Crystal	Case	Theory	Remark	Result
wet-chemical oxidation of the Ge-Ge bond in a GeF₃-GeH₃ cluster representing germanium by aqueous HO₂⁻	1 M etchant, +3 explicit H2O, multi-step oxidation	r2SCAN-D4/SMD//B3LYP-D4	this method missed its lab check	Gibbs free energy at 25 °C of adduct intermediate Int5 referenced to the infinitely separated reactants 0.8 kJ/mol; Gibbs energy of the sixth transition state relative to the separated reactants (Ge-O forms, Ge-Ge breaks and Ge-O breaks, 25 °C) 11.9 kJ/mol; Gibbs energy of the sixth intermediate relative to the separated reactants (with the bond broken and nothing in its place, 25 °C) -56.0 kJ/mol; Gibbs energy of the seventh transition state relative to the separated reactants (Ge-O forms, O-O breaks and H transfer, 25 °C) -28.1 kJ/mol; Gibbs free energy of the product complex relative to the separated reactants at 25 °C -431.4 kJ/mol
amorphous In-Ga oxide (In:Ga = 1:1)	36 Ga atoms, defect-free, quenched sample 2	r2SCAN with semicore states	such values missed their lab check; a learned potential made the glass	avg. ⁷¹Ga QCC magnitude (C_Q, all sites) 18.9 MHz; average magnitude of C_Q(⁷¹Ga) for the 16 Ga atoms bonded to 4 O 18.6 MHz; average magnitude of C_Q(⁷¹Ga) for the 19 Ga atoms bonded to 5 O 19.8 MHz
the aqueous cleavage of the Si-N bond of SiF3-NH2 (a cluster model of silicon nitride) by HF2⁻	3 further explicit waters, etchant at 1 mol/L, associative path	PBE0-D3(BJ)/SMD//B3LYP-D4	this method missed its lab check	TS4 free energy referenced to the infinitely separated reactants (Si–N bond rupture and H transfer, 25 °C) -22.6 kJ/mol; Gibbs free energy of the product complex relative to the separated reactants at 25 °C -89.3 kJ/mol
Si(111), with one H on each top Si atom	etch step (*Si)SiH3 + HF(g) → *SiH + SiH3F(g) (HF breaking the last Si-Si back bond), 1.15 nm² cell	transition-state theory on HSE06-D3(BJ)//r2SCAN+rVV10	r2SCAN+rVV10 missed its lab check on barriers	common logarithm of the reaction frequency per free site in s⁻¹ at 25 °C, gas supplied at 1 Torr -20.8; common logarithm of the reaction frequency per free site in s⁻¹ at 250 °C, gas supplied at 1 Torr -10.8; common logarithm of the reaction frequency per free site in s⁻¹ at 600 °C, gas supplied at 1 Torr -5.3; log10 of the kinetic constant in s⁻¹ for the adsorbed molecule passing over the barrier at 25 °C -13.9
dissociation of adsorbed Al(CH₃CH(CH₂)CH₃)I into adsorbed Al(CH₃CH(CH₂)CH₃) and adsorbed I on the Al-terminated Al₃Ta(110) surface	-	r2SCAN+rVV10//rev-vdW-DF2	the same calculation in rev-vdW-DF2 missed its lab check; no saddle was found on the path; the top lies below the separated reactants or products	energy barrier of the proposed pathway from the adsorbed reactant 0.33 eV
oxygen vacancy containing a single hydrogen atom, low-density amorphous InGaZnO₄, 5.53 g/cc	total charge -1, r(H–Zn) = 1.63 Å, r(H–In) = 1.89 Å, r(H···O) = 2.70 Å to the nearest O	r²SCAN	a learned potential made the glass; this method's wavenumbers just missed their lab check	highest-frequency H vibrational mode (harmonic) 1726 cm^-1; H Bader charge -0.45 e
single Rh atom on freestanding pristine monolayer 1T-HfSe₂	at the transition state for crossing the sheet	r2SCAN+rVV10	-	distortion energy of the sheet 2.27 eV
gaseous PtBr3	-	PBE0-D3(BJ)	-	minimum Pt-Br distance from the central atom to a ligand 2.291 Å; d_max(Pt-Br), center to ligand 2.322 Å; intrinsic atomic orbital charge on the central Pt 0.62 e; Bader charge of the central Pt atom 0.51 e